Calculated properties

LAK on r²SCAN geometries gives a Ga atom (bonded to 4 O at 1.82 to 1.88 Å) in amorphous InGaO_x (In/Ga = 1/5) (quenched, defect-free, sample ID 6) (remark: such values missed their lab check; a learned potential made the glass; the sign means little, as η is near 1) a C_Q (e²qQ/h) of ⁷¹Ga of 12.9 MHz.

r²SCAN+rVV10//rev-vdW-DF2 predicts that Cu(dmap)2(ads) → Cu(CH$_3$N(CH$_3$)CH$_2$C(CH$_3$)O)(dmap)(ads) + H(ads) on θ-CuAl$_2$(001) with Al termination and 2.7 C$_2$H$_5$/nm² preadsorbed (1.83 nm² cell, dmap: 1-dimethylamino-2-propoxide) (remark: the same calculation in rev-vdW-DF2 missed its lab check on clean surfaces' barriers; the clean surface was searched harder than the layer; further bonds break past the saddle) has a ΔE$_{TS}$ relative to the clean surface (gas-phase reference for both) of 0.08 eV.